First-principles data

## low-density a-InGaZnO4 model with ρ = 5.53 g·cm⁻³, Zn atom (bonded to 4 O; 3.72 Å from the defect) at interstitial H (charge +1; as a hydroxyl; nearest metals In at 2.6 Å, In at 2.6 Å, Ga at 2.8 Å, Zn at 3.1 Å and In at 3.1 Å)
HSE06 on r2SCAN geometries results
remark: such values missed their lab check; a learned potential made the glass; includes a lasting rearrangement of the glass
quadrupole coupling C_Q of ⁶⁷Zn: -23.1 MHz

## amorphous In-Ga-Zn oxide (In:Ga:Zn = 1:1:2), Zn atom (bonded to 4 O at 1.93 to 2.11 Å) (the lower in coupling of 2 such), defect-free, quenched sample 4
r²SCAN results
remark: such values missed their lab check; a learned potential made the glass
quadrupole coupling C_Q of ⁶⁷Zn: -24.5 MHz
field-gradient asymmetry η: 0.24

## amorphous In-Zn oxide (In:Zn = 1:3), Zn atom (bonded to 4 O at 1.97 to 2.09 Å), defect-free, quenched sample 4
LAK on r2SCAN geometries results
remark: such values missed their lab check; a learned potential made the glass
quadrupole coupling C_Q of ⁶⁷Zn: 21.4 MHz

## In-Zn-O in the amorphous phase (In:Zn at. ratio 1:1), Zn atom (bonded to 4 O at 1.91 to 2.09 Å), quenched structure 4, no defects
r²SCAN results
remark: such values missed their lab check; a learned potential made the glass
quadrupole coupling C_Q of ⁶⁷Zn: 16.4 MHz
field-gradient asymmetry η: 0.33